Computed values

r²SCAN run on amorphous gallium-zinc oxide (1:2 Ga:Zn), O atom (bonded to 4 Zn; 3.01 Å from the defect) at an O vacancy (charge +2; the missing O was bonded to 4 Zn; nearest metals Zn at 2.1 Å, Zn at 2.4 Å, Zn at 2.5 Å, Zn at 2.9 Å and Ga at 3.0 Å) (remark: not checked against measurements; a learned potential made the glass; includes a lasting rearrangement of the glass; without the cell's charged background, about 0.2 eV higher per unit of positive charge; with the core hole its sign may differ) finished: initial-state O 1s binding energy relative to the average for oxygen in the defect-free film = -0.13 eV, initial-state O 1s core-level binding energy shift relative to the same atom in the defect-free structure = 0.27 eV
transition-state theory on PBE0-D3(BJ) run on gas-phase reaction ZnH(CF3) → Zn + CHF3 (remark: not checked against measurements) finished: decadic logarithm of k∞ in s⁻¹ at a temperature of 200 °C = -20.0, decadic logarithm of k∞ in s⁻¹ at a temperature of 300 °C = -14.0, decadic logarithm of k∞ in s⁻¹ at a temperature of 400 °C = -9.8
LC-ωPBE-D3(BJ)/SMD//B3LYP-D4 run on H3PO4 attack on a Sc(OH)F(H2O)-OSc(OH)2(H2O) cluster representing Sc2O3 with Sc–O bond rupture in aqueous medium, 3 further explicit waters, etchant at 1 mol/L, a path on which the metal first binds the new group (remark: this method missed its lab check; rough, as its top isn't a saddle; the metal has fewer neighbors than in many solids, so may react far more easily than its film; the metal may hold too few waters; ωB97M-V's barriers on metals are below measured ones; forms with a further bridge, which can be much lower, were left out) finished: largest free energy barrier at 25 °C measured from the reactants or any preceding minimum = 26.7 kJ mol⁻¹, log10(k_Eyring/s⁻¹) per bond at 25 °C with 1 mol/L etchant = 8.1
HSE06 (partly with r2SCAN force constants) + T-matrix and Boltzmann transport run on 4H-SiC (P63mc), In on C's site, 4H polytype, hexagonal (h) C site, charge +1, 2 unpaired electrons, no free-carrier scattering, averaged over directions (remark: the same calculation in r2SCAN missed its lab check on dopants that give free carriers; the defect's scattering is probably a little low; leaves out scattering by the defect's spin or reorientation; rough, as it's largely extrapolated to long waves; from a small supercell, whose images affect the defect strongly) finished: lattice thermal conductivity κL (300 K, 1e21 defects/cm³) = 38.5 W m⁻¹ K⁻¹
CCSD(T)//PBE0-D3(BJ) run on gas-phase reaction Zn(NH2)(NMe2) → Zn(NMe2) + NH2 (remark: not checked against measurements) finished: BDE_298 = 365.4 kJ mol⁻¹
one-shot HSE06 on r2SCAN+rVV10 orbitals and geometries run on nonpolar o-phase (Pbcn) HfO2 (110) film with 6 layers of metal ions and vacuum on both sides, indexed on a 4.9 × 5.7 × 5.2 Å cell, bare (remark: not checked against measurements) finished: surface energy γ (mean of both faces) = 1.48 J m⁻², E − E(bulk monoclinic P21/c) = 366.0 meV per cation, parent-crystal ΔE vs. bulk monoclinic (P21/c) = 65.4 meV per cation
HISS run on interstitial C near the interface of SiO2 on 4H-SiC(1-100), 5.7 Å into the amorphous SiO2 from interface 1, bonded to 1 O + 1 Si at charge +2, bonded to 1 O + 2 Si at charge -2 (remark: one site in one model; shallow levels aren't counted; includes a wider rearrangement of the stack) finished: thermodynamically stable charge state with EF at the 4H-SiC valence band maximum = 2 e, stable charge state at the CBM of 4H-SiC = 0.00 e
HSE06 on r2SCAN geometries run on low-density amorphous InGaZnO4 (5.53 g/cm³), O atom (bonded to 1 Ga and 2 Zn; 2.69 Å from the defect) at interstitial H (charge +1; as a hydroxyl; nearest metals Zn at 2.5 Å, Ga at 2.7 Å, In at 2.8 Å, Zn at 2.9 Å and Zn at 3.0 Å) (remark: such values missed their lab check; a learned potential made the glass) finished: nuclear quadrupole coupling constant C_Q of ¹⁷O = 5.32 MHz
r2SCAN-D4//ωB97X-D3(BJ) run on gas-phase ion-pair formation e⁻ + HiPr-fmd → (CH3)2CHNHCHNC(CH3)2⁺ + H⁻ + e⁻, parent molecule: N,N'-diisopropylformamidine (remark: not checked against measurements) finished: thermochemical onset at 0 K = 7.99 eV
r2SCAN+rVV10 run on Si27C18O45H54 model of organosilicate glass (SiCOH) with a methyl-to-silicon ratio of 2:3, reaction Si-O + H2 → Si-H + H-O of one molecule with one Si-O bond, at the bond with the lowest transition state found (remark: barely checked against measurements; the glass is a bond-switching model; probably about 0.2 eV too low, to judge by coupled cluster on molecules) finished: activation barrier ΔE‡ referenced to the molecule's most stable precursor state at the bond = 2.36 eV
rev-vdW-DF2 run on Cu(110) with one Cu atom 2.5 Å below the surface replaced by F (remark: this method missed its lab check on pure metals) finished: formation energy of substitutional F on the Cu site relative to HF(g) − 1/2 H2(g) and Cu(s) = 1.73 eV, segregation energy relative to the equivalent site 3.7 Å below the surface (negative if this site is favored) = -0.11 eV
r2SCAN-D4//ωB97X-D3(BJ) run on gas-phase dissociative ionization e⁻ + NbO(OMe) → NbO⁺ + OCH3 + 2 e⁻ (remark: not checked against measurements) finished: thermochemical onset at 0 K = 11.55 eV
HSE06 on r2SCAN+rVV10 geometries run on TiO2 (anatase, 8 f.u.) with Ti partially replaced by 1 Ga and 1 Sb, lowest arrangement found, stress-free (remark: the same calculation in r2SCAN+rVV10 missed its lab check; these methods wrongly put other TiO2 phases below rutile) finished: energy relative to rutile = -15.3 meV per formula unit
B2GP-PLYP-D3(BJ)//ωB97X-D3(BJ) run on the gas-phase dissociative ionization e⁻ + GaH2(OH) → GaH2 + OH⁺ + 2 e⁻ (remark: not checked against measurements) finished: thermochemical onset at 0 K = 17.55 eV
RPBE//rev-vdW-DF2 run on N2H4* → 2 NH2* on O-precovered Mo(110) (10.7 O/nm²), 1.12 nm² cell (remark: not checked against measurements; the layer has a lower arrangement that the search missed) finished: reaction energy with each species adsorbed separately = -2.21 eV
rev-vdW-DF2 on r2SCAN+rVV10 geometries run on Si44N62H26 model of a-SiN:H with 20% hydrogen content, reaction Si-H + H2S → Si-SH + H2 of one molecule with one Si-H bond, at one 1.47 Å bond picked for a low transition state, with the attacked Si bonded to 1 H and 3 N, and the leaving H to 1 Si (remark: barely checked against measurements; the glass is a bond-switching model; other bonds change too; probably about 0.2 eV too low, to judge by coupled cluster on molecules) finished: transition-state energy relative to the gas-phase molecule and pristine glass = 1.30 eV, activation barrier ΔE‡ referenced to the molecule's most stable precursor state at the bond = 2.05 eV